Formula & Space group & Case & Method & Remark & Surface energy σ [J/m^2] \\
\hline
ordered InAs$_{0.75}$P$_{0.25}$ & #25 & (110) surface & r²SCAN+rVV10 & - & 0.87 \\
ZnAlON & #26 & (010) surface & DFT (r2SCAN) & - & 1.75 \\
DyNbB$_{4}$ & #191 & (10-12) surface & DFT-PBEsol & - & 2.76 \\
Nb$_{6}$IrSi & #210 & (100) surface & DFT (r2SCAN) & - & 2.50 \\
chalcopyrite ZnGeSb$_{2}$ & - & (001) surface & r²SCAN+rVV10 & may be polar & 0.77 \\
RuBeSi & I4mm & (211) surface & DFT (r2SCAN) & - & 2.33 \\
Sc2Zn2O & Fd-3m & (100) surface & r²SCAN+rVV10 & perhaps lowered by a distortion & 0.82 \\
Gd$_{2}$Fe$_{3}$Ni$_{7}$ & #12 & (110) surface & DFT (r2SCAN) & - & 2.00 \\
alpha-sodium trioxovanadate(V) & - & (010) surface & r²SCAN+rVV10 & - & 0.50 \\
Y$_{4}$BiPdSe$_{3}$ & #160 & (01-15) surface & r²SCAN+rVV10 & - & 0.84 \\
chalcopyrite BeSnP$_{2}$ & - & (211) surface & DFT (r2SCAN) & may be polar & 1.07 \\
Sc3Os2IrGe2B & Amm2 & (010) surface & DFT (r2SCAN) & - & 2.06 \\